First-principles data

PbC2N2S2 (C2/c), neutral nitrogen antisite on the carbon site, 28-atom cell by DD-RSH-CAM => computed largest Eg near the Fermi energy 2.488 eV, computed E_gap (HOMO-LUMO) 2.488 eV, total spin magnetic moment of the cell 1 μB, maximum spin magnetic moment on a single atom 0.740 μB
Al2GaP3 (Pm), sulfur atom occupying a phosphorus lattice site (site 4 of 6), 1 in 12 by DFT (PBEsol) => computed largest Eg near the Fermi energy 1.291 eV, computed E_gap (HOMO-LUMO) 0.000 eV
Ge2N2O (Cm), zinc atom occupying a germanium lattice site, 1 in 12 by DD-r2SCANH (remark: doubtful) => computed largest Eg near the Fermi energy 2.959 eV
Cs2KMoF6 (Fm-3m), neutral F vacancy, 30-atom cell by DD-PBE0 => computed largest Eg near the Fermi energy 3.963 eV, computed E_gap (HOMO-LUMO) 3.963 eV, total spin magnetic moment of the cell 10 μB, maximum spin magnetic moment on a single atom 2.281 μB
MnLiCs2O4 (Cmc21), iron atom occupying a manganese lattice site, 1 in 4 by HISS => computed largest Eg near the Fermi energy 3.150 eV, computed E_gap (HOMO-LUMO) 3.150 eV, total spin magnetic moment of the cell 9 μB, maximum spin magnetic moment on a single atom 2.431 μB
RaHfS3 (Amm2), neutral O interstitial, 30-atom cell by DFT (r2SCAN) => computed largest Eg near the Fermi energy 1.153 eV, computed E_gap (HOMO-LUMO) 1.153 eV
BeZnTe2 (Cm), neutral Zn vacancy (site 1 of 2), 32-atom cell by hybrid DFT (HSE06) => computed largest Eg near the Fermi energy 2.654 eV, computed E_gap (HOMO-LUMO) 0.000 eV
ordered Hf0.8Ti0.2S2 (P-3m1), neutral sulfur vacancy (site 2 of 5), 45-atom cell by HSE06+D3(BJ) (remark: doubtful) => computed largest Eg near the Fermi energy 1.073 eV
Al2MgO4 (Cmcm), titanium atom occupying a magnesium lattice site, 1 in 6 by hybrid DFT (HSE06) => computed largest Eg near the Fermi energy 4.280 eV, computed E_gap (HOMO-LUMO) 2.300 eV, total spin magnetic moment of the cell 2 μB, maximum spin magnetic moment on a single atom 1.466 μB
laurionite-type BaHOI by hybrid DFT (HSE06) => computed largest Eg near the Fermi energy 5.164 eV, computed E_gap (HOMO-LUMO) 5.164 eV
InCuMg2Se4 (Cm) by hybrid DFT (HSE06) => computed largest Eg near the Fermi energy 1.014 eV, computed E_gap (HOMO-LUMO) 1.014 eV
scheelite-type VLuO4 (I41/a), gold atom occupying a vanadium lattice site, 25% Au by BEEF-vdW => computed largest Eg near the Fermi energy 1.156 eV, computed E_gap (HOMO-LUMO) 1.156 eV [experimental value: undoped VLuO4 (I41/amd): band gap 3.8 eV (single crystal)]
VGa4O8 (C2/m) by GW (G₀W₀@r2SCAN) (remark: doubtful) => computed largest Eg near the Fermi energy 2.384 eV
BiY3O3 (P-1), sulfur atom occupying an oxygen lattice site (site 3 of 3), 1 in 12 by TM => computed largest Eg near the Fermi energy 0.224 eV, computed E_gap (HOMO-LUMO) 0.224 eV
NbRb3SeTe3 (R3m), neutral niobium vacancy, 32-atom cell by hybrid DFT (HSE06) => computed largest Eg near the Fermi energy 0.934 eV, computed E_gap (HOMO-LUMO) 0.934 eV, total spin magnetic moment of the cell 1 μB, maximum spin magnetic moment on a single atom 0.161 μB
Sc2In3Ga3N8 (Cm), neutral In-on-Ga antisite (site 2 of 3), 32-atom cell by HSE12s => computed largest Eg near the Fermi energy 2.371 eV, computed E_gap (HOMO-LUMO) 2.371 eV